Computed values

Crystal; System; Theory; Remark; Initial-state O 1s core-level binding energy shift relative to the O average in the defect-free film [eV]; O 1s binding energy shift in the initial-state approximation, relative to the same atom without the defect [eV]
InGaZnO4 (amorphous, low density, 5.53 g/cm³); "O atom (bonded to 1 In and 2 Ga; 2.93 Å from the defect) at an O vacancy (charge +2; the missing O was bonded to 3 In; nearest metals In at 2.3 Å, In at 2.4 Å, In at 3.0 Å, Ga at 3.5 Å and In at 3.6 Å)"; DFT (r2SCAN); "not checked against measurements; a learned potential made the glass; includes a lasting rearrangement of the glass; without the cell's charged background, about 0.2 eV higher per unit of positive charge; with the core hole its sign may differ"; 0.27; 0.10